Computed values

crystal, symmetry, system, functional, remark, result
CuSnSbSe3, P21/m, free holes, r2SCAN + spin-orbit coupling, "The undoped crystal's own electrons and holes change the coefficient by 10 μV/K or more up to 10¹⁹ per cm³ at 600 K and up to 10²⁰ at 900 K, and the second set's often at heavier doping and lower temperature too. Those values, of which some even have their sign reversed, hang on the gap, and on giving electrons and holes the same relaxation time. r2SCAN usually makes a gap too narrow. HSE06 gives these bands a gap of 0.66 eV", "Seebeck coefficient (1e+18 cm⁻³ doping, 900 K) -14 uV/K"
EuNi2Ge2, I4/mmm, -, r2SCAN, -, bandwidth of hyperbolic dispersion 0.00 eV
La6Ir3Au2, C2/m, 197Au Mössbauer spectrum, r2SCAN, -, electric quadrupole splitting at the gold nucleus 0.26 mm/s; Vzz at the Au nucleus 2.41 ×10²¹ V/m²; EFG asymmetry parameter η at the Au site 0.45
Ta2Co3Au2 intermetallic, R-3m, -, r2SCAN, -, Vzz at the Au nucleus -8.37 ×10²¹ V/m²; EFG asymmetry parameter η at the Au site 0.00